Computed values

HgZn3SeTe3 in Pmm2
functional: LDA
volume: 27.3 A^3/atom

monoclinic Cu-Pt-Ag compound CuPtAg₄ in C2/m, no. 12
functional: PBEsol
formation energy from the elements: 0.04 eV/atom

trigonal Li₂AlO₂F in P-3m1, no. 164
functional: r2SCAN
mean κ_lat (T = 300 K): 17.16 W/m-K
κL perpendicular to c at 300 K: 21.84 W/m-K
κph ∥ c at 300 K: 7.796 W/m-K
mean κ_lat of the monoisotopic crystal at T = 300 K: 17.58 W/m-K

orthorhombic scandium aluminum tantalum oxide ScAlTa₂O₈ in Imm2, no. 44
functional: r2SCAN+D3(BJ)
CBM effective mass: 0.97 m0